crystal & symmetry & case & functional & remark & result \\
\hline
IrCo4Pt & P-3m1 & (11-20) surface, 7.8 Å film & GAM & doubtful: it includes the strain energy of another functional's geometry & surface energy 2.31 J m⁻² \\
Sr2Mg6Zn3 & P-62m & - & PBEsol & without LO-TO splitting & ω$_{max}$(Γ) 251 cm^-1 \\
HfTi$_5$Nb$_2$N$_8$ (hafnium titanium niobium nitride) & I4/mmm, no. 139 & - & r²SCAN+SOC & - & DOS near E$_F$ (about ±0.4 eV) 0.446 states/eV per atom \\
HfSnS2Te2 & Imma & Bi substituting for Te, 1 in 8 & LDA & - & DOS near E$_F$ (about ±0.4 eV) 0.240 states/eV per atom \\
CaIn$_2$SnO$_6$ (calcium indium tin oxide) & R3, no. 146 & neutral missing indium atom (V$_{In}$) (site 1 of 2), 30-site supercell, all Δμ = 0 relative to the elemental phases & r2SCAN & doubtful: the cell, or its vacuum, may be too small for this result & formation enthalpy 8.89 eV \\
Zr$_2$GaSb$_3$ (zirconium gallium antimonide) & P$\bar{4}$m2, no. 115 & substitutional tin on the gallium site (Sn$_{Ga}$), sublattice concentration 1/4 & HSE06 & - & DOS near E$_F$ (about ±0.4 eV) 0.285 states/eV per atom \\
CsRbPtC$_2$ (cesium rubidium platinum carbide) & P3m1, no. 156 & - & r2SCAN & - & lattice parameter a 5.560 angstrom; unit-cell edge length c 5.207 angstrom \\
Co-Ni-Pt compound CoNiPt$_2$ & P$\bar{1}$, no. 2 & - & EAM (force field) & - & G$_{VRH}$ 57.91 GPa; E$_{Hill}$ 159.8 GPa; maximum zone-centre vibrational frequency of the computational cell 255.0 cm^-1; mixing energy relative to NiPt and CoPt in the C2/m structure 0.983 meV atom⁻¹; polycrystalline Poisson's ratio ν (Hill average) 0.380; longitudinal sound velocity v$_l$ (polycrystalline) 4.255 km/s \\
Ta-W compound TaW$_7$ & P$\bar{4}$m2, no. 115 & substitutional niobium on the tantalum site (Nb$_{Ta}$), sublattice concentration 1/4 & r²SCAN+SOC & - & DOS near E$_F$ (about ±0.4 eV) 0.458 states/eV per atom \\
InAl$_9$Sb$_{10}$ (indium aluminum antimonide) & P1, no. 1 & substitutional titanium on the aluminum site (Ti$_{Al}$) (site 9 of 9), sublattice concentration 1/18 & DD-RSH-CAM & - & computed widest band gap in the vicinity of the Fermi level 1.297 eV; computed highest occupied to lowest unoccupied eigenvalue gap 1.297 eV; total magnetic moment per cell 1 μB; maximum atom-resolved spin moment 0.985 μB \\
LaGd$_2$Al$_3$F$_{18}$ (lanthanum gadolinium aluminum fluoride) & Immm, no. 71 & - & PBEsol & doubtful & m$_h$* (harmonic average over directions) 5.819 m0 \\
Ga2Te5 & I4/m & (101) surface, 20.6 Å film & LDA & - & electron affinity (EA) 4.46 eV \\
Ge3Si2 & I41/amd & (001) surface, 7.0 Å film, hydrogen-capped & optPBE-vdW & - & ionization potential 5.21 eV \\
Ag-Al compound Ag$_4$Al & I4/m, no. 87 & - & MACE-MPA-0 (machine-learned potential) & - & ΔE$_f$ -0.05 eV per atom \\
Ag-Cu compound Ag$_3$Cu$_4$ & I4mm, no. 107 & substitutional zinc on the copper site (Zn$_{Cu}$) (site 2 of 4), 25% Zn-doped & r2SCAN & - & lattice parameter a 2.849 angstrom; unit-cell edge length c 24.68 angstrom; ⟨d⟩ from the doped site to its 13 NNs 2.731 angstrom; volume change per atom 2.134 % \\
MgLa3Zn4 & R-3m & (10-10) surface, 4.4 Å film & HSE06 & doubtful & DOS near E$_F$ (about ±0.2 eV) 0.843 states/eV per atom \\